Computed values

r²SCAN+rVV10 run on CeHBr2 (R3m, No. 160) finished: stacking period per layer in the parent crystal = 7.00 Å, distance of closest approach between atoms of different layers = 3.89 Å
r²SCAN+rVV10 run on barium palladium phosphide (Ba6PdP) (C2/m, No. 12) finished: stacking period per layer in the parent crystal = 6.95 Å, distance of closest approach between atoms of different layers = 4.79 Å